Simulation summary

* a-GaZnO (Ga:Zn = 1:5), O atom (bonded to 4 Zn at 1.95 to 2.02 Å) (the lower in coupling of 2 such), undefected host, quenched structure no. 1: r²SCAN with semicore states (remark: such values missed their lab check; a learned potential made the glass) quadrupole coupling C_Q of ¹⁷O 0.85 MHz
* Ta substituting for Mo at the (112)[1-10] symmetric tilt grain boundary in C11b MoSi2, 2.44 solute atoms per nm²: PBEsol + Landauer transport (remark: the same calculation in r2SCAN missed its lab check on pure metals' clean boundaries; may not be converged; sensitive to the cell, as the crystal has few channels) specific resistance added to the clean boundary's 14.4 fΩ m², specific resistance 28.1 fΩ m², mean electron reflection probability 80.2 %, Landauer conductance per area 0.02858 ×10¹⁵ S/m²